Calculated properties

## low-cristobalite SiO2 (101) facet terminated by single silanols at 4.9/nm², O atom (in C2H4O; bonded to C, and to Si of the surface) of reacted MeCHO (turned into C2H5O2 (with OH from the slab, on Si)), adsorbate coverage of 0.61 per nm²
HSE06 ΔSCF on r2SCAN+rVV10 geometries results
remark: its lab check passed, but had no case like this; other products may be lower
O 1s core-level binding energy (CLBE, from the surface's pre-adsorption vacuum level, aligned to one measured peak): 537.86 eV
O 1s BE shift from the substrate signal: -0.09 eV